Simulation summary

hydroxylated (0001) surface of α-Al2O3 at a bridging OH coverage of 15.3 nm⁻², band of the O-H stretch of OH bonded to two Al (the lower in wavenumber of 2 such; 2 modes per cell) at the reacting site before the step O-H* + HfBr4 → O-HfBr3* + HBr, 1.4 nm² cell
functional: DFT (PBEsol)
mean length of the stretching bonds: 0.973 Å

diamond cubic Si (Fd-3m), B on Si's site next to Se on Si's site, charge 0, spin 1/2, about Cs symmetry, nucleus: Si with 3 Si at 2.34 to 2.35 Å and 1 Se at 2.53 Å, with the most spin, mean of 2 alike
functional: r2SCAN on HSE06 geometries
remark: probably depends on the cell's size
net spin on the atom (in its Voronoi cell): 0.112 electrons

bixbyite In2O3 (Ia-3), N on O's site next to a vacancy of In, on the In site with 6 O neighbours at a mean 2.19 Å, net spin 1 μB at charge +1 and 2 μB at charge 0, in a metastable form at charge +1
functional: HSE06 hybrid DFT
remark: one charge is never the lowest (negative U)
mass-weighted displacement ΔQ between the charge states (+1/0): 4.25 amu^½ Å
largest displacement of an atom between the charge states (+1/0): 0.53 Å

H at an interstitial site in amorphous In-Al-Zn oxide (In:Al:Zn = 3:1:2 at. ratio)
functional: HISS
remark: a learned potential made the glass; not checked against measurements; in r2SCAN it would probably ionise first at some sites; a larger cell would probably lower r2SCAN's barrier at most sites
standard deviation over sites of the lowest single-hop barrier (charge -1, from H on metal to a hydroxyl): 0.50 eV

monolayer MoTe2 with an adsorbed Pt_4 cluster, unreacted with the surface
functional: HSE06+D3(BJ)//r2SCAN+rVV10
remark: the same calculation in r2SCAN+rVV10 missed its lab check
energy of the heaped or upright form less the flat-lying form: -0.93 eV

hydroxyl-covered wurtzite-type ZnO(0001) bearing 5.6 bridge-bonded OH groups per square nanometer, surface Zn atom (bonded to 3 O, and to O of the adsorbate; 1.2 Å below the adsorbate-free surface's top heavy atom; one of 2 alike) beside intact adsorbed H2O2, coverage 0.92 per nm²
functional: r2SCAN ΔSCF on r2SCAN+rVV10 geometries
remark: the slab has an unscreened polarization field; at best metastable, as a reacted form is lower; a bond of the surface opens
final-state (screening) part of the Zn 2p3/2 shift (relative to the substrate's own line): 0.31 eV

TS for the homogeneous vapor-phase exchange of ligands that converts Pt(CH2CHCH2)2 and AlH3 into PtH(CH2CHCH2) and AlH2(CH2CHCH2), singlet path, step 1 of 2
functional: ωB97X-D3(BJ)
magnitude of the imaginary frequency: 171 cm-1
Pt-Al distance (additional bond between the two reactants): 2.52 Å
Pt-Al Mayer bond order (additional bond between the two reactants): 0.41
total Hirshfeld charge on the first reactant's atoms: 0.20 e

the reaction TiBr4* → TiBr3* + Br* on Al-terminated Al3Ti(110) precovered with 3.6 CH3CH(CH2)CH3 per nm², 1.4 nm² cell
functional: RPBE//rev-vdW-DF2
remark: the layer rearranges into a higher form than its reference, and a lower one may exist
energy of the transition state relative to the gas-phase reactant: 3.43 eV

V2N (P-31m), vacancy-mediated Ir diffusion, on V's site, paired with a vacancy of V, rich limits set by the pure elements or spontaneous vacancies, ignoring other compounds
functional: r2SCAN meta-GGA
remark: this method missed its lab check; diffusion in real samples may be far faster
activation energy of diffusion with equilibrium vacancies (V-rich): 4.86 eV
activation energy of diffusion with equilibrium vacancies (N-rich): 3.22 eV

Co2Si (Pnma), Si randomly substituted for Co, 6.2 per 100 lattice sites, or 9% of the Co sites, begun with parallel moments
functional: r2SCAN on PBEsol geometries
remark: any ferromagnetism of this host is weak, and may not be real; this functional tends to overestimate metals' moments
mean size of an atom's magnetic moment: 0.36 μB
largest size of an atom's magnetic moment: 1.16 μB

cubic rocksalt (B1) AlN with gallium and lanthanum substituting 12.5% and 12.5% of the cations, respectively, stress-free, one quasi-random Al36Ga6La6N48 cell
functional: r2SCAN+rVV10
effective coordination number of Al: 4.7
mean bond length of Al: 1.988 Å
effective coordination number of La: 5.8
mean bond length of La: 2.459 Å
effective coordination number of Ga: 4.6
mean bond length of Ga: 2.051 Å

CH2CH2I adsorbed on Ir(111) precovered with 1.9 (MeCp) per nm², 1.61 nm² cell
functional: rev-vdW-DF2
net Bader charge on the adsorbate: -0.01 e
work function change on adsorption: -0.27 eV
highest harmonic wavenumber of the adsorbate: 2997 cm-1

lone Zn adatom at a step of Rh(100) whose edge runs along a close-packed row
functional: r2SCAN+rVV10
remark: this method missed its lab check on metal adatoms; the program warned about an electronic state; the slab's magnetism may be an artefact
adsorption energy at the step's foot, from the free atom (negative if bound): -3.056 eV

pseudomorphically strained Ag thin film on an adsorbate-free cubic TaN(100) substrate
functional: RPBE
remark: the same calculation in r2SCAN+rVV10 missed its lab check on wetting; depends on the slab's thickness, as the crystal is unstable; includes a change of the substrate itself; a soft, vacancy-free slab, unlike the real crystal
energy per atom to add monolayer 1 from the unstrained bulk metal (negative if it wets): 0.32 eV
change in surface energy from the first monolayer, against the bulk metal: 0.53 J/m²
binding energy per atom of the first monolayer against free atoms (positive if bound): 1.70 eV

gaseous IrMe(CO)4, name: tetracarbonyl(methyl)iridium
functional: binary-encounter-Bethe (BEB) theory on G0W0 levels//ωB97X-D3(BJ)
remark: not checked against measurements
peak total electron-impact ionization cross section: 21.3 Å²
electron energy at the peak of the ionization cross section: 84 eV

BeO (P63mc), wurtzite structure, in tension along [2-1-10], other stresses relaxed
functional: r2SCAN meta-GGA
strain energy (at 15% tensile strain): 141.1 meV/atom
strain energy (at 17.5% tensile strain): 181.4 meV/atom
strain energy (at 20% tensile strain): 223.6 meV/atom

cubic GaSb, Au interstitial (Au_i), in the growth that favours it most, with chemical potentials relative to the elements of -0.06 eV for Au
functional: r2SCAN+rVV10 with HSE06 band edges
remark: an unsure finite-size correction; a lower state may be missing; not checked against measurements
formation energy with Fermi level at valence band top (charge +1): 1.40 eV
formation energy with Fermi level at valence band top (charge 0): 2.20 eV
formation energy with Fermi level in mid gap: 1.84 eV

amorphous oxide with a metal composition of In:Ga:Zn = 2:3:1, O atom (bonded to 2 Ga and 2 Zn; 2.64 Å from the defect) at an O vacancy holding one H (charge -1; as H on metal; the missing O was bonded to 1 In and 2 Ga; nearest metals In at 1.8 Å, Ga at 1.8 Å, Ga at 2.4 Å, Zn at 2.8 Å and In at 2.9 Å)
functional: LAK on r2SCAN geometries
remark: such values missed their lab check; a learned potential made the glass; metals trap two of the electrons, and in HSE06 such forms are almost never as stable as charge +1
quadrupole coupling C_Q of ¹⁷O: 2.17 MHz

TaN (P-62m), boron trapped by the nitrogen vacancy, B next to 5 Ta, including the vacancy's formation, B taken from α-rhombohedral B, removed N referred to the pure element
functional: PBEsol on rescaled r2SCAN geometries
remark: not checked against measurements
solution energy (without zero-point energy): 2.45 eV

Mo(CH3C(O)CC(CH3)O)(acac) adsorbed on Mo(110) precovered with 11.4 O per nm², 1.75 nm² cell, acac: acetylacetonate
functional: rev-vdW-DF2
remark: the layer rearranges into a higher form than its reference, and a lower one may exist; an adsorbed state may be short-lived; the layer has a lower arrangement that the search missed
net Bader charge on the adsorbate: -0.27 e
work function change on adsorption: -1.47 eV
highest harmonic wavenumber of the adsorbate: 3124 cm-1

aqueous-phase hydrolysis of the Si-O linkage by water in the Si(OSiH3)(OH)2-OSiH3 cluster representing SiO2, 1 further explicit water, in pure water, associative path
functional: ωB97M-V/SMD//B3LYP-D4
remark: this method missed its lab check
gas-phase electronic part of the Gibbs energy barrier at 25 °C: 39.6 kJ/mol
continuum solvation part of the Gibbs energy barrier at 25 °C: 15.3 kJ/mol
zero-point part of the Gibbs energy barrier at 25 °C: 8.1 kJ/mol
thermal enthalpy part of the Gibbs energy barrier at 25 °C: -8.9 kJ/mol
entropic (-TΔS) part of the Gibbs energy barrier at 25 °C: 58.2 kJ/mol

a-InZnO (In:Zn = 2:1), O atom (bonded to 3 In and 1 Zn at 1.95 to 2.26 Å), defect-free, quenched sample 5
functional: r2SCAN meta-GGA
remark: such values missed their lab check; a learned potential made the glass
quadrupole coupling C_Q of ¹⁷O: -2.14 MHz
field-gradient asymmetry η: 0.69

surface reaction Al(CH3)3Cl* → Al(CH3)3* + Cl* on aluminum-terminated D023-ZrAl3(110)
functional: harmonic transition-state theory on RPBE//rev-vdW-DF2
log10 of the forward rate constant in s⁻¹ (200 °C): 7.6
log10 of the forward rate constant in s⁻¹ (300 °C): 8.7
log10 of the forward rate constant in s⁻¹ (400 °C): 9.5
log10 of the backward rate constant in s⁻¹ (300 °C, per site at unit coverages): 6.3

α-quartz SiO2 (P3221), Mg on Si's site next to S on O's site, charge -1, spin 1/2, about C1 symmetry, nucleus: O with 2 Si at 1.61 Å, 3.45 Å from the atom with the most spin
functional: r2SCAN on HSE06 geometries
quadrupole coupling eQVzz/h of ¹⁷O: -5.20 MHz
net spin on the atom (in its Voronoi cell): 0.006 electrons